r2SCAN+rVV10 predicts that the reaction Si2H6(g) → Si2H5* + H* (dissociative adsorption) at the two atoms of one dimer (bare Si and bare Si) on otherwise Cl-covered Si(001)-2×1 (2.36 nm² cell) has a length of the new Si-Si bond in the product of 2.36 Å and a length of the new H-Si bond in the product of 1.49 Å.